HoB6 [Pm-3m] / r2SCAN / occupation n_5d per Ho atom: 1.6 / occupied Ho 5d band center relative to the Fermi level: -4.80 eV / occupation n_2p per B atom: 2.5 / occupied B 2p band center relative to the Fermi level: -6.34 eV
Lu3IrO7 [P21/m] / r2SCAN / occupation n_5d per Lu atom: 1.2 / lutetium 5d band centre (filled states only, valence band top at zero): -3.57 eV / occupation n_4f per Lu atom: 14 / lutetium 4f band centre (filled states only, valence band top at zero): -2.71 eV / occupation n_5d per Ir atom: 6.3 / iridium 5d band centre (filled states only, valence band top at zero): -4.27 eV
Ca2MgRh2In3 [Cm] / r2SCAN / occupation n_4d per Rh atom: 8.7 / occupied Rh 4d band center relative to the Fermi level: -2.00 eV / occupation n_5s per In atom: 1.3 / occupied In 5s band center relative to the Fermi level: -5.71 eV / occupation n_5p per In atom: 2.5 / occupied In 5p band center relative to the Fermi level: -2.49 eV
bismuth [Cmcm] / r²SCAN+rVV10 / occupation n_6s per Bi atom: 1.9 / occupied Bi 6s band center relative to the Fermi level: -10.71 eV / occupation n_6p per Bi atom: 3.1 / occupied Bi 6p band center relative to the Fermi level: -2.50 eV
CaMgAuGa [C2/m] / r2SCAN / occupation n_5d per Au atom: 9.7 / occupied Au 5d band center relative to the Fermi level: -5.08 eV / occupation n_4s per Ga atom: 1.5 / occupied Ga 4s band center relative to the Fermi level: -6.22 eV / occupation n_4p per Ga atom: 2.8 / occupied Ga 4p band center relative to the Fermi level: -2.65 eV
Ti4BN2 [Cmcm] / r2SCAN / occupation n_3d per Ti atom: 2.7 / occupied Ti 3d band center relative to the Fermi level: -2.55 eV / occupation n_2p per B atom: 2.7 / occupied B 2p band center relative to the Fermi level: -2.43 eV / occupation n_2p per N atom: 4.1 / occupied N 2p band center relative to the Fermi level: -5.26 eV
HfTi2Ni2Pd2As4 [Pm] / r2SCAN / occupation n_4d per Pd atom: 9.2 / occupied Pd 4d band center relative to the Fermi level: -3.86 eV / occupation n_4s per As atom: 1.6 / occupied As 4s band center relative to the Fermi level: -12.24 eV / occupation n_4p per As atom: 3.8 / occupied As 4p band center relative to the Fermi level: -4.38 eV
Mn2Pt9In [P4/mmm] / r2SCAN / occupation n_3d per Mn atom: 5.5 / occupied Mn 3d band center relative to the Fermi level: -2.87 eV / occupation n_5d per Pt atom: 9.0 / occupied Pt 5d band center relative to the Fermi level: -3.37 eV / occupation n_5s per In atom: 1.2 / occupied In 5s band center relative to the Fermi level: -6.59 eV